Computed values

At the HISS level, a Nb dopant on an In site (NbIn) in zinc blende indium monophosphide in F-43m (total spin moment of 0 μB in the +2 charge state and 1 μB in the +1 charge state) (remark: such barriers missed their lab check, and real ones can be far lower) shows a Marcus capture barrier (electron capture at charge +2) of 2.11 eV, a classical capture barrier from the configuration-coordinate curves (hole capture at charge +1) of 0.00 eV and a Marcus capture barrier (hole capture at charge +1) of 0.00 eV.

At the r²SCAN-D4/SMD//B3LYP-D4 with 12 explicit outer waters level, the [Cu(C5H10NO2S)(H2O)3]⁺ + e⁻ ⇌ [Cu(C5H10NO2S)(H2O)2] + H2O couple in water (ligand, in any protonation state: L-methioninate) (remark: the method's mean absolute error on like measurements is 0.30 V) shows a standard reduction potential vs SHE of 0.02 V.